First-principles data

crystal	case	theory	remark	result
gaseous As(NH2)(OtBu)2	name: aminobis(tert-butoxy)arsine	G0W0@ωB97X-D3(BJ)//ωB97X-D3(BJ)	not checked against measurements	vertical ionization energy from occupied level 20 (counted from the HOMO, degenerate levels as one) 22.4 eV; vertical ionization energy from occupied level 21 (counted from the HOMO, degenerate levels as one) 24.8 eV; vertical ionization energy from occupied level 22 (counted from the HOMO, degenerate levels as one) 26.7 eV; vertical ionization energy from occupied level 23 (counted from the HOMO, degenerate levels as one) 30.0 eV; vertical ionization energy from occupied level 24 (counted from the HOMO, degenerate levels as one) 30.7 eV
gaseous As(NMe2)3	name: tris(dimethylamino)arsine	G0W0@ωB97X-D3(BJ)//ωB97X-D3(BJ)	not checked against measurements	vertical ionization energy from occupied level 20 (counted from the HOMO, degenerate levels as one) 21.5 eV; vertical ionization energy from occupied level 21 (counted from the HOMO, degenerate levels as one) 22.7 eV; vertical ionization energy from occupied level 22 (counted from the HOMO, degenerate levels as one) 27.2 eV; vertical ionization energy from occupied level 23 (counted from the HOMO, degenerate levels as one) 28.0 eV